[PBEsol ΔSCF on r2SCAN+rVV10 geometries] hydroxylated (-111) surface of monoclinic HfO2 with 2.3 terminal and 2.3 bridging OH groups per nm², surface Hf atom (bonded to 6 O, and to N of the adsorbate; 1.5 Å below the adsorbate-free surface's top heavy atom) beside the adsorbed product of the step O-H* + O-Zr(NMe2)3* → (O)2Zr(NMe2)2* + HNMe2 (earlier: Zr(NMe2)4 binds at O-H and loses NMe2 as HNMe2), at a coverage of 0.76/nm² (remark: its lab check passed, but had no case like this; its calibration, in a metal, may not carry over; the product may have lower forms; less sure for a transition metal in a compound): BE(Hf 4f7/2) relative to E_vac of the surface prior to adsorption (single-line experimental calibration) = 20.90 eV